{"formula": "dissociation of adsorbed MoBr₄ into MoBr₃* and Br* on Si-terminated Mo₃Si(110) bearing 3.7 N(CH₃)₂ per nm²", "case": "in-plane cell area 1.35 nm²", "xc": "optB88-vdW//rev-vdW-DF2", "remark": "the same calculation in rev-vdW-DF2 missed its lab check on clean surfaces' barriers; the layer rearranges into a higher form than its reference, and a lower one may exist; the search may have missed a lower arrangement of the layer", "activation barrier from the adsorbed reactant [eV]": 0.23, "energy of the transition state less that on the clean surface, both relative to the gas [eV]": 1.38}
{"formula": "the reaction Ni(CH2CHCH2)(Cp)* → Ni(CH2CHCH)(Cp)* + H* on Ni/Si-terminated NiSi(111) precovered with 2.6 N(CH3)2 per nm²", "case": "1.16 nm² cell", "xc": "RPBE//rev-vdW-DF2", "remark": "the layer rearranges into a higher form than its reference, and a lower one may exist; the barrier may be too low, as DFT didn't follow the whole path; the reactant is unbound in this method, so this means little", "activation barrier from the adsorbed reactant [eV]": 1.08}
{"formula": "reaction Ru(dmpd)2* → Ru(CH3C(CH)CHC(CH2)CH3)(dmpd)* + H* on Ru(0001) precovered with 1.3 dmpd per nm²", "case": "1.59 nm² cell, dmpd: 2,4-dimethylpentadienyl", "xc": "rev-vdW-DF2", "remark": "this method missed its lab check on clean surfaces' barriers", "activation barrier from the adsorbed reactant [eV]": 0.30, "energy of the transition state less that on the clean surface, both relative to the gas [eV]": 0.54}
{"formula": "the reaction cyclo[C(CH2CH3)CH2CH2CHCH]* → EtCpH* + H* on Al-terminated Ni2Al3(10-11)", "case": "EtCpH: 1-ethylcyclopentadiene", "xc": "r2SCAN+rVV10//rev-vdW-DF2", "remark": "the same calculation in rev-vdW-DF2 missed its lab check", "activation barrier from the adsorbed reactant [eV]": 1.16}
{"formula": "the reaction SiH2SiH2* → 2 SiH2* on Co/Si-terminated CoSi2(110)", "xc": "r2SCAN+rVV10//rev-vdW-DF2", "remark": "the same calculation in rev-vdW-DF2 missed its lab check; the saddle has no imaginary mode on a rigid slab; the barrier may be far too high, as the path may not begin at the reactant's lowest pose", "activation barrier from the adsorbed reactant [eV]": 1.15}
{"formula": "reaction Ti(N(CH3)2)2Cl2* → Ti(CH3NCH2)(N(CH3)2)Cl2* + H* on Al-terminated γ-TiAl(110) precovered with 7.3 Cl per nm²", "case": "in-plane cell area 1.37 nm²", "xc": "r2SCAN+rVV10//rev-vdW-DF2", "remark": "the same calculation in rev-vdW-DF2 missed its lab check on clean surfaces' barriers; the surface itself rearranges; the layer rearranges into a lower form than its reference; the layer has a lower arrangement that the search missed; the barrier may be too high, as the path starts above the reactants' lowest state; counts from the reactant's rearranged layer; the top may be too high, as its layer is in a higher form than the reactant's; the search may have missed a lower arrangement of the layer; may include a further rebuilding of the surface; the layer is metastable; the barrier may be too low, as DFT didn't follow the whole path; the slab's lower magnetic state isn't used", "activation barrier from the adsorbed reactant [eV]": 0.83}
{"formula": "splitting of surface-bound HCOOH into surface-bound COOH and H on the iridium (211) surface already carrying 1.6 cyclopentadienyl ligands per square nanometer", "case": "in-plane cell area 1.82 nm²", "xc": "optB88-vdW//rev-vdW-DF2", "remark": "the same calculation in rev-vdW-DF2 missed its lab check on clean surfaces' barriers", "activation barrier from the adsorbed reactant [eV]": 0.22, "reverse activation barrier from the separately adsorbed products [eV]": 1.25}
{"formula": "the reaction CH3CH2OH* → CH3CH2O* + H* on Rh(111) precovered with 1.9 (EtCp) per nm²", "case": "1.57 nm² cell", "xc": "rev-vdW-DF2", "remark": "this method missed its lab check on clean surfaces' barriers", "activation barrier from the adsorbed reactant [eV]": 0.61, "reverse activation barrier from the separately adsorbed products [eV]": 0.78}
{"formula": "reaction Si2Cl6* → SiCl2SiCl3* + Cl* on Si-terminated PtSi(011) (axes b < a < c) precovered with 3.8 CH3 per nm²", "case": "in-plane cell area 1.58 nm²", "xc": "rev-vdW-DF2", "remark": "this method missed its lab check on clean surfaces' barriers; DFT didn't follow the whole path", "activation barrier from the adsorbed reactant [eV]": 0.47, "energy of the transition state relative to the gas-phase reactant [eV]": -0.12, "energy of the transition state less that on the clean surface, both relative to the gas [eV]": -0.02}
{"formula": "SiF₂(ads) → SiF(ads) + F(ads) on C54-TiSi₂(131) (Si/Ti termination, a < b < c)", "xc": "r2SCAN+rVV10//rev-vdW-DF2", "remark": "the same calculation in rev-vdW-DF2 missed its lab check", "activation barrier from the adsorbed reactant [eV]": 0.09, "energy of the transition state relative to the gas-phase reactant [eV]": -2.90}
{"formula": "reaction Mo((CH3)3CN)2Cl2* → Mo(CH3C(CH2)(CH3)N)((CH3)3CN)Cl2* + H* on Mo(110) precovered with 11.4 H per nm²", "case": "in-plane cell area 1.75 nm²", "xc": "r2SCAN+rVV10//rev-vdW-DF2", "remark": "the same calculation in rev-vdW-DF2 missed its lab check on clean surfaces' barriers", "activation barrier from the adsorbed reactant [eV]": 0.85, "energy of the transition state relative to the gas-phase reactant [eV]": -3.96, "energy of the transition state less that on the clean surface, both relative to the gas [eV]": 1.43}
{"formula": "dissociation of adsorbed CH₂C into CHC* and H* on Al-terminated ZrAl₃(110) (D0₂₃ structure)", "xc": "rev-vdW-DF2", "remark": "this method missed its lab check", "activation barrier from the adsorbed reactant [eV]": 1.20}